Computed values

compound & symmetry & system & method & largest principal refractive index in the long-wavelength limit & oscillator energy in the single-oscillator model of refractive index dispersion [eV] \\
\hline
rhombohedral Y$_{3}$InO$_{6}$ & No. 148 & gap: G0W0 & r2SCAN with the gap of G₀W₀@r2SCAN, with independent particles & 1.87 & 10.9 \\